triclinic C46H44N6S2 (P-1) was studied in rev-vdW-DF2 (remark: doubtful: it includes the strain energy of another functional's geometry), where its E_form equals 0.02 eV atom⁻¹.
Within hybrid DFT (HSE06), Ni3Cu3Ga2 (Pmmm) is found to have an E_form of -0.24 eV atom⁻¹.